PBEsol run on In₂Al₃As₃Bi₂ (Imm2, No. 44) (remark: without LO-TO splitting) finished: highest zone-center phonon = 332 cm-1
PBEsol run on Hf₂InC (R3m, No. 160) finished: resistivity from phonons at 300 K (in the basal plane) = 8.673 μΩ cm, resistivity from phonons at 300 K (along c) = 74.07 μΩ cm, electron-phonon coupling constant λ = 0.151, electrons' mean free path at 300 K = 19.00 nm [expt.: Hf2InC (211 MAX phase, P63/mmc): resistivity 55 μΩ cm (300 K)]
HSE06 run on KLiCdTe₂ (I4̄m2, No. 119) finished: electron effective mass = 0.18 m_e
LDA run on ZrTi₂S₃Se₃ (P3m1, No. 156) finished: density of states within about 0.2 eV of the Fermi level = 0.213 states/eV per atom
r2SCAN run on AgZn₂GaS₄ (I4̄2m, No. 121) (remark: without LO-TO splitting) finished: highest zone-center phonon = 361 cm-1
r2SCAN+D3(BJ) run on Pt₂Br₅ClI₂ (Cm, No. 8) finished: shear modulus (Hill average) = 12.84 GPa, Young's modulus (Hill average) = 33.01 GPa, highest zone-centre vibration of the computed cell = 264.1 cm⁻¹, energy of mixing from PtCl3I and PtBr3I in the C2/m structure = 7.543 meV/atom, Poisson's ratio (Hill average) = 0.285
PBEsol run on Ni₅Ag₃ (Cmmm, No. 65), cell parameters taken from Pd₅Ag₃ (remark: doubtful) finished: density of states within about 0.2 eV of the Fermi level = 1.638 states/eV per atom
r2SCAN+SOC run on Cu3Ir4Si2 (P-3m1) finished: formation energy = -0.27 eV/atom
SCAN+rVV10 run on PtTe2 (I4/mmm) finished: density of states within about 0.2 eV of the Fermi level = 0.632 states/eV per atom
PET-OMat-S (machine-learned potential) run on ZrTi₂B₆ (R3̄m, No. 166) finished: lowest optical phonon at the zone centre (negative if imaginary) = 274.9 cm⁻¹
r2SCAN run on Y₆Al₂C (Fm3̄m, No. 225) finished: formation energy = -0.42 eV/atom
LDA run on SrCaCl4 (P4/nmm), 2 + 2 superlattice (remark: doubtful: it includes the strain energy of another functional's geometry) finished: formation energy = -2.66 eV/atom
PBEsol run on InGa₂P₂As (I4̄m2, No. 119) finished: elastic constant C13 = 54.59 GPa, elastic constant C33 = 113.0 GPa, elastic constant C44 = 53.21 GPa, Poisson's ratio (Hill average) = 0.262, Vickers hardness (empirical estimate) = 6.258 GPa, longitudinal speed of sound in a polycrystal = 5.184 km/s
r2SCAN run on Sn₃Ge₈C (P3m1, No. 156) finished: formation energy = 0.36 eV/atom
PBEsol run on BeZnS2 (P-4m2), +3% uniaxial strain along [001] finished: calculated smallest direct gap = 3.147 eV
DD-r2SCANH run on SrPdH₆ (R3̄m, No. 166), cell parameters taken from SrNiH₆ finished: calculated smallest direct gap = 3.675 eV